La2Ni2In (P4/mbm), +2.25% shear strain between [100] and [001]; LDA; average DOS within approximately ±0.2 eV of the Fermi level 0.655 states/eV per atom
LiAgCl2 (R-3m, rhombohedral); PBE+D3(BJ); calculated E_gap 2.68 eV